{"formula": "Cu4TiTe4", "sg": "P-43m", "case": "(100)-oriented surface", "xc": "DFT-r2SCAN", "surface energy γ [J/m^2]": 0.33}
{"formula": "Ag8Hg16In7NbSe32", "sg": "P1", "case": "(110)-oriented surface", "xc": "r2SCAN+rVV10", "remark": "perhaps lowered by a distortion", "surface energy γ [J/m^2]": 0.42}
{"formula": "Ca2GaSbO6", "sg": "P2_1/c", "case": "(10-1)-oriented surface", "xc": "DFT-r2SCAN", "surface energy γ [J/m^2]": 1.46}
{"formula": "Ba2MnZn2As2O2", "sg": "I4/mmm", "case": "(103)-oriented surface", "xc": "DFT-r2SCAN", "surface energy γ [J/m^2]": 0.69}
{"formula": "BaAu", "sg": "Pnma", "case": "(210) surface", "xc": "DFT-r2SCAN", "surface energy γ [J/m^2]": 0.47}
{"formula": "SrPt4As6", "sg": "C2/c", "case": "(110)-oriented surface", "xc": "DFT-r2SCAN", "remark": "may be polar", "surface energy γ [J/m^2]": 1.16}
{"formula": "V2Mo2O11", "sg": "P2_1/m", "case": "(10-1)-oriented surface", "xc": "r2SCAN+U", "surface energy γ [J/m^2]": 0.20}
{"formula": "GaAlSb2", "sg": "P-4m2", "case": "(100) surface", "xc": "DFT-r2SCAN", "surface energy γ [J/m^2]": 0.61}
{"formula": "PbBi4Te7", "sg": "P-3m1", "case": "(10-14)-oriented surface", "xc": "r2SCAN+rVV10", "surface energy γ [J/m^2]": 0.42}
{"formula": "cadmium orthostannate", "sg": "Pbam", "case": "(101)-oriented surface", "xc": "DFT-r2SCAN", "surface energy γ [J/m^2]": 1.12}
{"formula": "Zn12Ge5O21(SO3)", "sg": "P1", "case": "(10-1)-oriented surface", "xc": "DFT-r2SCAN", "surface energy γ [J/m^2]": 0.91}
{"formula": "Mo4N3", "sg": "P6_3/mmc", "case": "(10-10)-oriented surface", "xc": "DFT-r2SCAN", "surface energy γ [J/m^2]": 2.44}
{"formula": "LiMo2O4", "sg": "Imma", "case": "(110)-oriented surface", "xc": "r2SCAN+U+rVV10", "surface energy γ [J/m^2]": 1.42}
{"formula": "MnNiSi", "sg": "Pnma", "case": "(101) surface", "xc": "DFT-r2SCAN", "surface energy γ [J/m^2]": 1.91}
{"formula": "Ta2MnFe3", "sg": "P6_3/mmc", "case": "(10-11)-oriented surface", "xc": "DFT-r2SCAN", "surface energy γ [J/m^2]": 2.92}
{"formula": "LiCu2As2", "sg": "C2/m", "case": "(11-1)-oriented surface", "xc": "DFT-r2SCAN", "surface energy γ [J/m^2]": 0.45}